Calculated properties

When Sr5Rh2Bi (space group I4/mcm) is calculated with r2SCAN, the electrons per atom (filled shells, Rh 4d) is 9.0, the band centre from the Fermi level (filled shells, Rh 4d) is -1.62 eV, the electrons per atom (filled shells, Bi 6s) is 1.9, the band centre from the Fermi level (filled shells, Bi 6s) is -10.83 eV, the electrons per atom (filled shells, Bi 6p) is 4.8 and the band centre from the Fermi level (filled shells, Bi 6p) is -2.31 eV.
We ran r2SCAN on Ir4 Ni3 W2 (space group C2/m) and found that its electrons per atom (filled shells, W 5d) is 4.9, its band centre from the Fermi level (filled shells, W 5d) is -3.64 eV, its electrons per atom (filled shells, Ni 3d) is 8.8, its band centre from the Fermi level (filled shells, Ni 3d) is -1.95 eV, its electrons per atom (filled shells, Ir 5d) is 7.9 and its band centre from the Fermi level (filled shells, Ir 5d) is -3.73 eV.
When NbZn15 (space group P-6m2) is calculated with r2SCAN, the resistivity times mean free path along worst axis is 20.3 ×10⁻¹⁶ Ω m².
We ran r2SCAN on Sb1 Ti5 (space group Cmmm) and found that its states at Fermi level with spin-orbit coupling is 0.89 per eV per atom.